We ran r2SCAN ΔSCF on r2SCAN+rVV10 geometries on a Si atom (bonded to 3 C and Cl) of intact adsorbed SiMe3Cl on F-terminated m-HfO2(-111) (18.3 F nm⁻²) (areal coverage of 0.76 per square nanometer) (remark: not checked against measurements; the surface is metastable, as it has a lower form; a bond of the surface opens) and found that its Si 2p3/2 XPS chemical shift vs. Si bonded to 3 C and one Cl in gas-phase TMCS is 1.17 eV, its initial-state part of the Si 2p3/2 shift (relative to Si bonded to 3 C and Cl in gaseous SiMe3Cl) is 2.07 eV and its final-state (screening) part of the Si 2p3/2 shift (relative to Si bonded to 3 C and Cl in gaseous SiMe3Cl) is -0.90 eV.

When CHOH* → CH* + OH* on Si-terminated tetragonal WSi2(112) is calculated with RPBE//rev-vdW-DF2 (remark: not checked against measurements; the surface itself rearranges), the reaction energy at infinite separation of the adsorbed species is -1.92 eV.